formula & space group & method & V (MLIP-relaxed) [Å^3/atom] & formation energy (MLIP relaxation, no DFT) [eV per atom] & ML-predicted energy above hull at the ML-relaxed geometry [meV/atom] \\
\hline
KPdBi & P213 & a learned potential, which relaxed it where DFT didn't & 31.46 & -0.272 & 130 \\
sodium lithium oxide NaLiO & P2$_1$3 & the learned potential PET-MAD, at its own relaxed structure and not DFT's & 11.35 & -1.645 & 34 \\